Computed values

| Crystal | Space group | Case | Method | Remark | Result |
|---|---|---|---|---|---|
| solid Si6Cl12 (SMILES Cl[Si]1(Cl)[Si](Cl)(Cl)[Si](Cl)(Cl)[Si](Cl)(Cl)[Si](Cl)(Cl)[Si]1(Cl)Cl) | - | molecular crystal, space group C2/c, 2 formula units per primitive cell | rev-vdW-DF2 | this method missed its lab check on differences between like compounds; probably too high, as the crystal has no thermal expansion or disorder | S<sub>gas</sub> − S<sub>solid</sub> at 298 K and 1 bar 209 J/(mol K) |
| clean W(110) | - | MoCl5 adsorbed on a full inhibitor layer of aniline (bound by aniline → C6H6N* + ½ H2; 2.0 per nm²), 1.48 nm² cell, gas at 10 Pa | transition-state theory on r2SCAN+rVV10 | not checked against measurements; with estimated vibrations | log10 θ<sub>eq</sub> of the intact molecule at 400 °C, neglecting reactions 0.0 |
| a-InGaZnO<sub>4</sub> (cooling rate 270 K/ps) | - | O atom (neighbours Ga at 1.78 Å (which has 3 O), Ga at 1.90 Å (4 O), In at 2.26 Å (5 O); 2.83 Å from the defect) at an O vacancy (charge +2; the missing O was bonded to 1 In, 1 Ga and 2 Zn; nearest metals In at 2.2 Å, Ga at 2.4 Å, Zn at 2.4 Å, Zn at 2.5 Å and In at 3.6 Å), 1 eV broadening, energy scale calibrated to ZnO's measured peak | r2SCAN with a full core hole | such values missed their lab check; a learned potential made the glass | onset energy of the oxygen K-edge NEXAFS spectrum at the 0.25 Mb level 531.32 eV; E<sub>centroid</sub> (O K-edge XAS, 528–548 eV) 538.34 eV; oxygen K-edge absorption peak energy (1st of 4 peaks) 531.8 eV; E<sub>peak</sub> (O K-edge XAS, 2nd of 4 peaks) 533.4 eV; O K-edge absorption peak energy (3rd of 4 peaks) 537.1 eV; O K-edge NEXAFS peak position (4th of 4) 540.4 eV |
| β-Si<sub>3</sub>N<sub>4</sub>(0001) surface with OH and NH densities of 6.0 and 6.0 nm⁻², respectively | - | bis(acetylacetonato)dicarbonylruthenium adsorbed, 1.50 nm² cell | r2SCAN+rVV10 | the slab has a lower form | closest approach of the molecule's O to any surface H atom 1.76 Å; net Bader charge of the adsorbed molecule 0.03 e |
| silicon | - | pair made of carbon in an interstitial position and antimony on a lattice site, charge +1, Cs symmetry | RPBE at r2SCAN's lattice | - | mean C–Si distance over 2 neighbors of the defect C atom in a 64-site cell with one k-point 1.763 Å |
| hexagonal RhY<sub>2</sub>Si<sub>3</sub> | P6<sub>3</sub>/mmc | r2SCAN structure | HSE06 hybrid DFT | - | Fermi velocity averaged over the Fermi surface 5.76 ×10⁵ m/s |
| interstitial H at the (10 -6 -4 1)/(8 -6 -2 -9) asymmetric grain boundary (70°) of hcp Ru | - | site ranked 58 of 112 from the most stable by a learned potential, 0.99 solute atoms per nm² | PBEsol + Landauer transport | the same calculation in r2SCAN missed its lab check on pure metals' clean boundaries; it moved off that site as it relaxed | solute-induced increase in specific grain boundary resistance 0.008 fΩ m²; area-specific resistance 0.770 fΩ m²; R̄ (incident from (10 -6 -4 1) grain) 51.8 %; R̄ (incident from (8 -6 -2 -9) grain) 57.7 %; Landauer conductance per unit cross-sectional area 0.7108 ×10¹⁵ S/m² |
| a shorted capacitor of monoclinic (P21/c) Hf0.5Zr0.5O2 (001) between Ti-ended TiN(111) electrodes | - | 8 cation planes thick, ordered alloy, clamped to the polar phase's lattice, twofold axis a along the polar phase's long axis, rock-salt TiN strained to fit the film, abrupt single-domain model | r2SCAN+rVV10 | not checked against measurements | through-thickness electric field in the film (absolute value) 0.2 MV/cm |
| a-Ta<sub>2</sub>O<sub>5</sub> with a surface OH coverage of 4.7 per nm² | - | H2 adsorbed on a full inhibitor layer of acetic acid (bound by AcOH + OH* → C2H3O2* + H2O; 3.9 per nm²), 1.27 nm² cell, gas at 10 Pa | transition-state theory on HSE06-D3(BJ)//r2SCAN+rVV10 | r2SCAN+rVV10 missed its lab check on layers' densities and losses; one patch of a glass that a learned potential made; the reference surface relaxed to a lower form; the slab has a lower form | log10 θ<sub>eq</sub> of the intact molecule at 250 °C, neglecting reactions -7.5 |
| monoclinic hafnia | P2<sub>1</sub>/c | pair made of a tin-on-hafnium substitution and a silicon-on-hafnium substitution, charge 0, C1 symmetry, local vibrational mode: the highest of 3, mainly a stretch of O-Si | RPBE at r2SCAN's lattice | its lab check passed, but had no case like this | harm. freq. 826 cm^-1 |
| amorphous SiO2 with 4.1 OH per nm² | - | reaction O-H* + SiH2(NEt2)2 → O-SiH2(NEt2)* + HNEt2 (first ligand exchange), 1.45 nm² cell | ωB97M-V//r2SCAN+rVV10 | r2SCAN+rVV10 missed its lab check on barriers; a higher saddle may lie on the way; one patch of a glass that a learned potential made | E<sub>a</sub> (relative to the adsorbed state) 0.22 eV; transition state energy with respect to the isolated reactants -0.97 eV; overall energy barrier including desorption (largest rise from any state to a later one) 0.22 eV |
| fcc-Rh(111)/melt-quenched-Ti<sub>3</sub>SiN<sub>4</sub>/fcc-Rh(111) stack with a barrier of about 10 Å | - | the lowest in energy of 3 small samples, listed from the bottom up, close-packed rows parallel, the two leads aligned | PBEsol + Landauer transport | the same calculation in r2SCAN missed its lab check on sharp joins of pure metals; a learned potential made the glass | area-specific resistance 8.70 fΩ m²; average reflection probability R 95.0 %; Landauer conductance per unit cross-sectional area 0.1092 ×10¹⁵ S/m² |
| cyclo[C(CH)CHCHCHCH] adsorbed on Ir(111) | - | - | rev-vdW-DF2 | this method missed its lab check | ΔE<sub>f</sub> [CH<sub>4</sub>(g)/H<sub>2</sub>(g) reference] 5.20 eV |
| electron-impact ion-pair formation from gas-phase CrOBr<sub>3</sub> giving CrOBr<sub>2</sub>⁺ and Br⁻ | - | - | r2SCAN-D4//ωB97X-D3(BJ) | not checked against measurements | minimum energy thermochemically required for the reaction at 0 K 8.51 eV |
| gas-phase dissociative electron attachment e⁻ + Li(dmae) → Li + dmae⁻ | - | dmae: 2-dimethylaminoethoxo | ωB97M-V//ωB97X-D3(BJ) | not checked against measurements | minimum energy thermochemically required for the reaction at 0 K 2.52 eV |
| polar Pca2₁ phase of ZrO<sub>2</sub> with 6.25 cat.% Sc and compensating vacancies on 1.56% of O sites | - | (111) film at +1% biaxial strain, one quasi-random Zr30Sc2O63 cell | r2SCAN+rVV10 | - | average volume per cation 34.27 Å3; average anion off-centring along the polar direction, relative to the fluorite sites 0.260 Å; σ<sub>∥</sub> (mean in-plane stress, tensile positive) 3.2 GPa |